{"formula": "amorphous InGaO_x (In/Ga = 3/1)", "case": "In atom (bonded to 6 O at 2.07 to 2.52 Å), defect-free quenched configuration #7", "xc": "HSE06 on r2SCAN geometries", "remark": "such values missed their lab check, which had only other elements; a learned potential made the glass", "¹¹⁵In quadrupolar coupling constant C_Q [MHz]": -175}
{"formula": "amorphous InZnO_x (In/Zn = 1/5)", "case": "In atom (bonded to 5 O at 2.09 to 2.21 Å), defect-free quenched configuration #4", "xc": "DFT-r2SCAN", "remark": "such values missed their lab check, which had only other elements; a learned potential made the glass", "¹¹⁵In quadrupolar coupling constant C_Q [MHz]": -153, "electric field gradient asymmetry parameter": 0.49}
{"formula": "amorphous In2O3", "case": "In atom (with a share of the trapped electrons; neighbours O at 2.07, 2.10, 2.17 and 2.27 Å; nearest metal In at 2.78 Å; 2.5 Å from the defect) at interstitial H (charge -1; as a hydroxyl; nearest metals In at 2.5 Å, In at 2.6 Å, In at 2.7 Å, In at 2.9 Å and In at 3.0 Å)", "xc": "HSE06 on r2SCAN geometries", "remark": "such values missed their lab check, which had only other elements; a learned potential made the glass; it may ionize in a larger cell; metals trap two of the electrons, and in HSE06 such forms are almost never as stable as charge +1", "¹¹⁵In quadrupolar coupling constant C_Q [MHz]": 145, "electric field gradient asymmetry parameter": 0.73}
{"formula": "amorphous InZnO_x (In/Zn = 2/1)", "case": "In atom (bonded to 5 O at 2.09 to 2.24 Å), defect-free quenched configuration #3", "xc": "HSE06 on r2SCAN geometries", "remark": "such values missed their lab check, which had only other elements; a learned potential made the glass", "¹¹⁵In quadrupolar coupling constant C_Q [MHz]": 208}
{"formula": "amorphous In-Zn oxide (In:Zn = 1:2)", "case": "In atom (bonded to 6 O at 2.12 to 2.26 Å), defect-free, quenched sample 4", "xc": "DFT-r2SCAN", "remark": "such values missed their lab check, which had only other elements; a learned potential made the glass", "¹¹⁵In quadrupolar coupling constant C_Q [MHz]": -171, "electric field gradient asymmetry parameter": 0.84}
{"formula": "amorphous In-Ga-Zn-O (In:Ga:Zn = 3:1:1)", "case": "In atom (bonded to 5 O and 1 H; to 6 O without the defect; 1.85 Å from the defect) at an O vacancy with one H 2.9 Å away (charge -1; as H on metal; the missing O was bonded to 2 In, 1 Ga and 1 Zn; the metals nearest to the vacant site are In at 1.4 Å, Ga at 1.7 Å, In at 2.5 Å, Zn at 2.5 Å and In at 3.6 Å)", "xc": "HSE06 on r2SCAN geometries", "remark": "such values missed their lab check, which had only other elements; a learned potential made the glass; metals trap two of the electrons, and in HSE06 such forms are almost never as stable as charge +1", "¹¹⁵In quadrupolar coupling constant C_Q [MHz]": 196}
{"formula": "amorphous In-Ga-Zn-O (In:Ga:Zn = 2:1:3)", "case": "In atom (bonded to 5 O at 2.05 to 2.27 Å), defect-free quenched configuration #3", "xc": "DFT-r2SCAN", "remark": "such values missed their lab check, which had only other elements; a learned potential made the glass", "¹¹⁵In quadrupolar coupling constant C_Q [MHz]": -139, "electric field gradient asymmetry parameter": 0.48}
{"formula": "amorphous InZnO_x (In/Zn = 1/1)", "case": "In atom (bonded to 5 O; 3.36 Å from the defect) at an O vacancy holding one H (charge -1; as H on metal; the missing O was bonded to 1 In and 2 Zn; nearest metals Zn at 1.8 Å, In at 2.4 Å, Zn at 2.4 Å, In at 3.4 Å and Zn at 3.7 Å)", "xc": "DFT-r2SCAN", "remark": "such values missed their lab check, which had only other elements; a learned potential made the glass; it may ionize in a larger cell; metals trap two of the electrons, and in HSE06 such forms are almost never as stable as charge +1", "¹¹⁵In quadrupolar coupling constant C_Q [MHz]": 117, "electric field gradient asymmetry parameter": 0.75}
{"formula": "amorphous InGaO_x (In/Ga = 2/1)", "case": "In atom (bonded to 4 O and 1 H; to 6 O without the defect; 2.01 Å from the defect) at an O vacancy with one H 4.4 Å away (charge +1; as H on metal; the missing O was bonded to 1 In and 2 Ga; the metals nearest to the vacant site are Ga at 2.1 Å, Ga at 2.5 Å, In at 2.7 Å, In at 3.1 Å and Ga at 3.2 Å)", "xc": "HSE06 on r2SCAN geometries", "remark": "such values missed their lab check, which had only other elements; a learned potential made the glass; the sign means little, as η is near 1", "¹¹⁵In quadrupolar coupling constant C_Q [MHz]": 284}
{"formula": "amorphous In-Zn oxide (In:Zn = 5:1)", "case": "In atom (bonded to 5 O; 2.97 Å from the defect) at an O vacancy (charge +2; the missing O was bonded to 4 In; nearest metals In at 2.2 Å, In at 2.2 Å, In at 2.4 Å, In at 2.4 Å and In at 3.0 Å)", "xc": "HSE06 on r2SCAN geometries", "remark": "such values missed their lab check, which had only other elements; a learned potential made the glass", "¹¹⁵In quadrupolar coupling constant C_Q [MHz]": 183}
{"formula": "amorphous In-Ga-Zn-O (In:Ga:Zn = 2:1:2)", "case": "In atom (bonded to 6 O; 3.92 Å from the defect) at an O vacancy (charge 0; the missing O was bonded to 2 In and 2 Ga; nearest metals In at 1.9 Å, Ga at 2.1 Å, Ga at 2.2 Å, In at 2.4 Å and Zn at 2.9 Å)", "xc": "HSE06 on r2SCAN geometries", "remark": "such values missed their lab check, which had only other elements; a learned potential made the glass; it may ionize in a larger cell", "¹¹⁵In quadrupolar coupling constant C_Q [MHz]": 116}
{"formula": "amorphous In-Ga-Zn-O (In:Ga:Zn = 5:1:3)", "case": "In atom (bonded to 5 O and 1 H; to 6 O without the defect; 2.18 Å from the defect) at an O vacancy holding one H (charge +1; as H on metal; the missing O was bonded to 2 In and 2 Zn; nearest metals Zn at 1.8 Å, In at 2.2 Å, In at 2.2 Å, Zn at 2.9 Å and Zn at 3.5 Å)", "xc": "HSE06 on r2SCAN geometries", "remark": "such values missed their lab check, which had only other elements; a learned potential made the glass; the sign means little, as η is near 1", "¹¹⁵In quadrupolar coupling constant C_Q [MHz]": -207}